We ran DFT-r2SCAN on Rb5Tl2In2I9 [P-3m1, #164] and found that its theoretical least direct gap is 3.14 eV.
We ran r²SCAN+U on VTcO4 [Pc, #7] and found that its theoretical least direct gap is 0.68 eV.
When CaAgP [P-62m, #189] is calculated with DFT-HSE06, the theoretical least direct gap is 0.18 eV.
When SbCl3 [Pnma, #62] is calculated with r²SCAN+rVV10, the theoretical least direct gap is 3.95 eV.